Compound	Symmetry	Case	Theory	Remark	Formation enthalpy [eV]
monoclinic Ga$_{4}$Al$_{2}$P$_{3}$As$_{3}$	Pm, monoclinic	neutral antisite phosphorus on the arsenic sublattice (site 2 of 3), 24-atom cell, from the pure elements	HSE06 hybrid DFT	doubtful: it includes the strain energy of another functional's geometry	-0.15